First-principles data

formula  system  method  remark  Ge 3d5/2 BE (vs. E$_{vac}$ of the adsorbate-free surface, one-point calibration to experiment) [eV]  Ge 3d5/2 binding energy shift relative to the substrate peak [eV]
bare Ge(100), with buckled dimers (p(2×2))  surface Ge atom (bonded to 3 Ge, and to C of the adsorbate; 0.4 Å below the adsorbate-free surface's top heavy atom) beside reacted GaEt3 (split into C4H10Ga (on Ge) and C2H5 (on Ge)), coverage 0.78 per nm²  PBEsol ΔSCF on r²SCAN+rVV10 geometries  its lab check passed, but had no case like this; a 3p hole stands in for the 3d one; other products may be lower  33.80  -0.03